r2SCAN ΔSCF on r2SCAN+rVV10 geometries predicts that a surface N atom (bonded to Si, and to S of the adsorbate; 1.1 Å above the adsorbate-free surface's top heavy atom; one of 2 alike) beside reacted SF6 (split into F2S (on N) and 4 × F (on Si)) on β-Si3N4 (0001) surface without adsorbates (θ = 0.67 nm⁻²) (remark: its lab check passed, but had no case like this; the surface is metastable, as it has a lower form; other products may be lower) has a N 1s BE (vs. E_vac of the adsorbate-free surface, one-point calibration to experiment) of 403.96 eV, a N 1s binding energy shift relative to the substrate peak of 1.32 eV, an initial-state contribution to the substrate-referenced nitrogen 1s binding-energy shift of 0.77 eV and a final-state contribution to the N 1s core-level shift relative to the substrate peak of 0.55 eV.